DFT results

Compound	Symmetry	Case	Theory	Result
monoclinic ZrGeSi<sub>2</sub>O<sub>8</sub>	No. 12	+2.4% biaxial strain in the (001) plane, other dimensions held	rigid-ion Morse (force field)	E<sub>strained</sub> − E<sub>unstrained</sub> 21.64 meV per atom; average of the two in-plane principal stresses (tension taken as positive) 14.13 GPa
orthorhombic cesium trichlorocuprate(II) (CsCuCl<sub>3</sub>)	No. 20	-0.5% biaxial strain in the (001) plane	SevenNet-0 (machine-learned potential)	E<sub>strained</sub> − E<sub>unstrained</sub> 0.120 meV per atom; average of the two in-plane principal stresses (tension taken as positive) -0.134 GPa
monoclinic Al<sub>7</sub>GaP<sub>8</sub>	No. 6	-2% uniaxial strain along [010]	GFN1-xTB (tight binding)	E<sub>strained</sub> − E<sub>unstrained</sub> 2.864 meV per atom; stress along the uniaxial loading direction (positive for tension) -2.171 GPa
gray arsenic	-	+2.4% uniaxial strain along [1-100]	PBE+D4	E<sub>strained</sub> − E<sub>unstrained</sub> 4.286 meV per atom; stress along the uniaxial loading direction (positive for tension) 2.596 GPa
K2PdCl4	P4/mmm	+1.5% biaxial strain in the (001) plane	SCAN	E<sub>strained</sub> − E<sub>unstrained</sub> 1.005 meV per atom; average of the two in-plane principal stresses (tension taken as positive) 0.479 GPa
orthorhombic Ti<sub>2</sub>CaSrO<sub>6</sub>	No. 63	-2.25% biaxial strain in the (010) plane	PBEsol	E<sub>strained</sub> − E<sub>unstrained</sub> 11.13 meV per atom; average of the two in-plane principal stresses (tension taken as positive) -6.590 GPa
trigonal Nb<sub>2</sub>TaNa<sub>3</sub>O<sub>9</sub>	No. 164	+1% biaxial strain in the (0001) plane	SevenNet-l3i5 (machine-learned potential)	E<sub>strained</sub> − E<sub>unstrained</sub> 2.126 meV per atom; average of the two in-plane principal stresses (tension taken as positive) 2.656 GPa
orthorhombic Co<sub>5</sub>PtFeMn	No. 47	-2% uniaxial strain along [010]	MACE-MPA-0 (machine-learned potential)	E<sub>strained</sub> − E<sub>unstrained</sub> 4.212 meV per atom; stress along the uniaxial loading direction (positive for tension) -5.766 GPa
rhombohedral Ge<sub>7</sub>Si	No. 146	+2.25% shear strain between [0001] and [1-100]	Tersoff (force field)	E<sub>strained</sub> − E<sub>unstrained</sub> 1.244 meV per atom; shear stress σ<sub>s</sub> 0.860 GPa
10H-zinc(II) sulfide	-	-1.6% biaxial strain in the (0001) plane	MACE-MPA-0 (machine-learned potential)	E<sub>strained</sub> − E<sub>unstrained</sub> 4.954 meV per atom; average of the two in-plane principal stresses (tension taken as positive) -2.522 GPa
rhombohedral TaLaBa<sub>2</sub>O<sub>6</sub>	No. 148	+3% biaxial strain in the (0001) plane	SevenNet-l3i5 (machine-learned potential)	E<sub>strained</sub> − E<sub>unstrained</sub> 18.83 meV per atom; average of the two in-plane principal stresses (tension taken as positive) 5.976 GPa
tetragonal ZnCdO<sub>2</sub>	No. 115	-1.5% uniaxial strain along [100]	revPBE+D3	E<sub>strained</sub> − E<sub>unstrained</sub> 0.570 meV per atom; stress along the uniaxial loading direction (positive for tension) -0.892 GPa
orthorhombic Hg<sub>4</sub>Zn<sub>4</sub>CuCo	No. 35	-3.6% uniaxial strain along [100], other dimensions held	SevenNet-0 (machine-learned potential)	E<sub>strained</sub> − E<sub>unstrained</sub> 8.526 meV per atom; stress along the uniaxial loading direction (positive for tension) -3.873 GPa
hexagonal Co<sub>6</sub>MgP<sub>4</sub>	No. 187	-1% uniaxial strain along [0001]	PET-OMAD-S (machine-learned potential)	E<sub>strained</sub> − E<sub>unstrained</sub> 0.797 meV per atom; stress along the uniaxial loading direction (positive for tension) -2.272 GPa
orthorhombic tridymite (silicon dioxide)	No. 20	+3% uniaxial strain along [010]	Tersoff (force field)	E<sub>strained</sub> − E<sub>unstrained</sub> 4.092 meV per atom; stress along the uniaxial loading direction (positive for tension) 2.896 GPa
monoclinic GeSi<sub>3</sub>	No. 8	+2% uniaxial strain along [001], other dimensions held	Tersoff (force field)	E<sub>strained</sub> − E<sub>unstrained</sub> 3.184 meV per atom; stress along the uniaxial loading direction (positive for tension) 2.220 GPa